Simulation summary

| compound | symmetry | system | theory | remark | surface energy [J m⁻²] |
|---|---|---|---|---|---|
| SrS3 (strontium trisulfide) | #113 | (100)-oriented surface, 10.0 Å thick | PBEsol | - | 0.43 |
| YScAuAg | #216 | (110)-oriented surface, 4.9 Å thick | PET-MAD-S 1.6 (machine-learned potential) | - | 1.04 |
| Y2SnN | #194 | (11-20)-oriented surface, 8.7 Å thick | HSE06 | doubtful: it includes the strain energy of another functional's geometry | 1.21 |
| ThAsS | P4/nmm | (100) surface, 7.9 Å film | HSE06 | doubtful: it includes the strain energy of another functional's geometry | 0.84 |